First-principles data

crystal & symmetry & case & method & remark & result \\
\hline
beta-Ga2O3 & - & substitutional Ta on the Ga site (Ta_Ga), octahedral Ga site, charge +2, no free-carrier scattering, 1e20 defects/cm³ & r²SCAN + T-matrix and Boltzmann transport & this method missed its lab check on dopants that give free carriers; the defect's scattering is probably a little low & defect contribution to the mean phonon scattering rate at 1.5 THz 6.8 ns⁻¹; defect contribution to the mean phonon scattering rate at 2 THz 65 ns⁻¹; defect contribution to the mean phonon scattering rate at 3 THz 160 ns⁻¹; defect contribution to the mean phonon scattering rate at 4 THz 96 ns⁻¹; defect contribution to the mean phonon scattering rate at 6 THz 85 ns⁻¹ \\
low-density non-crystalline InGaZnO4 (mass density 5.53 g/cm³) & - & O atom (bonded to 1 In, 1 Ga and 1 Zn; to 1 Ga and 2 Zn without the defect; 3.98 Å from the defect) at interstitial H (charge +1; as a hydroxyl; nearest metals In at 2.6 Å, In at 2.6 Å, In at 2.7 Å, Ga at 2.8 Å and Ga at 2.8 Å) & r2SCAN & not checked against measurements; a learned potential made the glass; includes a lasting rearrangement of the glass; without the cell's charged background, about 0.2 eV higher per unit of positive charge; with the core hole its sign may differ & O 1s binding energy shift in the initial-state approximation, relative to the O mean in the pristine film 0.39 eV; ΔEB(O 1s, initial state) with respect to the same site in the defect-free cell 0.30 eV \\
elementary step cyclo[CH(O)CHCHCHCHCH]* → cyclo[CCHCH(O)CHCHCH]* + H* on the Ir(211) surface & - & - & optB88-vdW//rev-vdW-DF2 & not checked against measurements & surface reaction energy ΔE, each adsorbate in its own cell 0.30 eV \\
SiH2(a) → SiH(a) + H(a) on the Mo(321) facet & - & - & harmonic transition-state theory on rev-vdW-DF2 & this method missed its lab check on barriers; the saddle is mainly another motion than the bond's breaking & 200 °C forward rate constant, log10(k/s⁻¹) 11.2; 300 °C forward rate constant, log10(k/s⁻¹) 11.5; 400 °C forward rate constant, log10(k/s⁻¹) 11.7; log10 of the backward rate constant in site⁻¹ s⁻¹ at 300 °C and unit coverages 6.8 \\
an isolated pair of neutral Mg and Ag atoms & - & lowest electronic state found, spin-unrestricted & scalar-relativistic r²SCAN & - & net unpaired electron count at an internuclear distance of 1.3 Å 1; net unpaired electron count at an internuclear distance of 1.4 Å 1; net unpaired electron count at an internuclear distance of 1.5 Å 1; net unpaired electron count at an internuclear distance of 1.6 Å 1; net unpaired electron count at an internuclear distance of 1.8 Å 1; net unpaired electron count at an internuclear distance of 2 Å 1 \\
tetragonal GeLaRu & #129 & r2SCAN structure & r²SCAN + SOC + Boltzmann transport with a constant mean free path & not checked against measurements & orbital MR (B ⊥ I, Bλ = 100 T nm, three-axis average) 1.0 %; orbital MR (B ⊥ I, Bλ = 1000 T nm, three-axis average) 33 %; longitudinal orbital magnetoresistance Δρ/ρ at Bℓ = 100 T nm, averaged over three axes 0.60 %; longitudinal orbital magnetoresistance Δρ/ρ at Bℓ = 1000 T nm, averaged over three axes 13 % \\
initially clean TiN(100) with 5.6 nm⁻² of N replaced, each by 3 Cl & - & 0.71 nm² cell & r²SCAN+rVV10 & a rebuilt layer, which a real surface needn't reach; from a provisional projection & mean chlorine–titanium ICOHP for added chlorine that is 2-fold coordinated by titanium and sits over 0.6 Å below at least one of those atoms -2.69 eV; mean chlorine–titanium bond order from ICOBI for added chlorine that is 2-fold coordinated by titanium and sits over 0.6 Å below at least one of those atoms 0.46 \\
amorphous SiO2 with 4.1 OH per nm² & - & reaction O-H* + Ru(tmm)(CO)3 → O-Ru(CO)3(tmm·H)* (Ru(tmm)(CO)3 = tricarbonyl(trimethylenemethane)ruthenium) at a full inhibitor layer of benzotriazole (bound by benzotriazole + OH* → C6H4N3* + H2O; 2.1 per nm²), 1.45 nm² cell, gas at 10 Pa & transition-state theory on r²SCAN+rVV10 & not checked against measurements; one patch of a glass that a learned potential made; the product can fall back, so it assumes a further step that takes 1 s; the slab has a lower form; with estimated vibrations & lg(r_net / s⁻¹) per site, competing pathways excluded, T = 150 °C -9.7; lg(r_net / s⁻¹) per site, competing pathways excluded, T = 250 °C -8.6; lg(r_net / s⁻¹) per site, competing pathways excluded, T = 350 °C -9.3 \\
unsupported (001) nanosheet comprising 6 cationic layers of orthorhombic Pca21-Hf0.5Zr0.5O2 & - & polar axis c, Hf and Zr in alternate planes, with 3 H2O taken up on each face per 26 Å² cell, faces named by its polarization as cut & r²SCAN+rVV10 & not checked against measurements; the film left that phase as it relaxed, and what it became depends on the search & (d_1,2 − d_bulk)/d_bulk for cation planes numbered from the +P face 0.2 %; (d_2,3 − d_bulk)/d_bulk for cation planes numbered from the +P face -0.2 %; (d_3,4 − d_bulk)/d_bulk for cation planes numbered from the +P face 0.1 %; (d_4,5 − d_bulk)/d_bulk for cation planes numbered from the +P face -0.2 %; (d_5,6 − d_bulk)/d_bulk for cation planes numbered from the +P face 0.1 % \\
gas-phase dissociation PMe2 → PMe + CH3 & - & - & ωB97M-V//ωB97X-D3(BJ) & not checked against measurements & bond dissociation energy at 0 K 2.95 eV \\
clean W(110) & - & reaction MoCl5 → MoCl4* + Cl* at a full inhibitor layer of 1,3-dimethylimidazol-2-ylidene (bound by IMe → C5H7N2* + ½ H2; 3.4 per nm²), less one molecule per cell,, 1.48 nm² cell & r²SCAN+rVV10 & not checked against measurements & reaction energy with the products still adsorbed, referenced to the separated reactants -5.53 eV \\
gas-phase dissociation Si(allyl)Me3 → SiMe3 + allyl & - & - & CCSD(T)//ωB97X-D3(BJ) & not checked against measurements & bond dissociation energy at 0 K 3.31 eV \\
O-vacancy defect near the interface of an amorphous SiO2 film on amorphous InGaZnO4 & - & 1.6 Å into the amorphous SiO2 from interface 1, at a site bonded to 2 Si + 1 Zn & HSE06 & one site in one model; this method missed its lab check & A_iso(29Si) of the atom with the highest spin population, q = +1 -305.3 MHz \\
monoclinic HfO2 & - & Zr-vacancy pair (Zr_Hf–V_O), on the O site with 4 Hf neighbours at a mean 2.20 Å, net spin 1 μB at charge -1 and 0 μB at charge -2 & HSE06 + one-dimensional multiphonon theory & the spin is unsure; such values missed their lab check badly, and real capture can be far faster & direct MPE electron capture cross section at room temperature (initial charge -1) 4.8e-18 cm²; direct MPE electron capture cross section at 150 K (initial charge -1) 3.4e-19 cm²; direct MPE electron capture cross section at 450 K (initial charge -1) 1.9e-17 cm²; Cn (300 K, direct multiphonon capture, defect charge q = -1 before capture) 4.5e-11 cm³/s; Ea of the electron capture cross section around 300 K, defect initially in charge state -1 0.09 eV \\
Al-doped ferroelectric HfO2 (Pca21, 12.5% cation substitution, 3.12% of O sites vacant for charge compensation) with dopants filling adjacent (001) cation planes one after another & - & stress-free, Hf28Al4O62 cell, uniform polarization reversal with the polar and spacer layers swapping roles & PBEsol & the same calculation in r2SCAN+rVV10 missed its lab check; real films switch at far lower fields & forward intrinsic coercive field (maximum-slope estimate from the switching path) 9.4 MV/cm; homogeneous-switching coercive field from the path's steepest slope, backward 5.2 MV/cm \\
gas-phase reaction InF3 + HCOOH → In(HCOO)F2 + HF & - & - & PBE0-D3(BJ)//ωB97X-D3(BJ) & - & ΔrH(298 K) -61.9 kJ mol⁻¹ \\
bare CoSi2(111), ending in a Si-Co-Si trilayer & - & C atom (bonded to 3 F, and to Si of the surface) of intact adsorbed CF3, coverage 0.91 per nm² & PBEsol ΔSCF on r²SCAN+rVV10 geometries & its lab check passed, but had no case like this; at best metastable, as a reacted form is lower & C 1s binding energy (referenced to the Fermi level, calibrated to one measured line) 289.71 eV \\
NiSi & Pnma & free-standing 1.84 nm thick (010) film, 11 atomic layers, with 3.5 O atoms/nm² adsorbed in an ordered layer on the top face, 300 K, current along [001] & r2SCAN & not checked against measurements & ballistic conductance per unit width at E − EF = -0.2 eV 7.20 G₀/nm; ballistic conductance per unit width at E − EF = -0.1 eV 7.97 G₀/nm; ballistic conductance per unit width at E − EF = +0.1 eV 7.67 G₀/nm; ballistic conductance per unit width at E − EF = +0.2 eV 7.42 G₀/nm \\
Cu2O(100) slab with 5.6 bridge-bonded OH per nm² (native Cu oxide model) & - & reaction C2H3O2* + H2 → AcOH + H* at a full inhibitor layer of acetic acid (bound by AcOH + OH* → C2H3O2* + H2O; 5.6 per nm²), 1.43 nm² cell & HSE06-D3(BJ)//r²SCAN+rVV10 & r2SCAN+rVV10 missed its lab check on layers' densities and losses; the gaseous product is hardly bound there; the reference surface relaxed to a lower form & reaction energy with the products still adsorbed, referenced to the separated reactants 0.42 eV \\
IF5 on clean Cu(111) & - & coverage 1.14 per nm², intact & rev-vdW-DF2 & partly dissociated, with a bond stretched by over 18% & closest bonding distance of adsorbate I to surface Cu 2.49 Å \\
gas-phase ion-pair formation e⁻ + ZnCpCl → ZnCl⁻ + Cp⁺ + e⁻ & - & - & r²SCAN-D4//ωB97X-D3(BJ) & not checked against measurements & minimum energy thermochemically required for the reaction at 0 K 8.89 eV \\
aqueous conversion of [Zr(SO3)(OH)2(H2O)4] (dodecahedral, singlet, ligand bound by 2 O) to [Zr(SO3)(OH)2(H2O)3] (pentagonal bipyramidal, singlet, ligand bound by 2 O) & - & balanced by liquid water; ligand, in any protonation state: sulfite & r²SCAN-D4/SMD//B3LYP-D4 with no outer waters & not checked against measurements & standard Gibbs energy change at 25 °C -21.7 kJ mol⁻¹ \\
amorphous In-Zn oxide (In:Zn = 2:1) & - & O atom (bonded to 3 In and 1 Zn at 1.91 to 2.31 Å), defect-free, quenched sample 2 & r²SCAN with semicore states & such values missed their lab check; a learned potential made the glass & ¹⁷O quadrupole coupling constant (C_Q) -1.59 MHz \\
clean GaN(000-1) surface with gallium adatoms in a (2×2) arrangement & - & reaction GaCl3(g) → GaCl2* + Cl* (dissociative adsorption; GaCl2 goes to the N rest atom and Cl to the Ga adatom) at an adatom and the nearest rest atom (bare Ga and bare N), 1.05 nm² cell & HSE06-D3(BJ)//r²SCAN+rVV10 & r2SCAN+rVV10 missed its lab check on barriers & transition-state energy relative to the adsorbed state 0.42 eV; saddle-point energy relative to the separated reactants -4.40 eV; Ea,rev 0.68 eV \\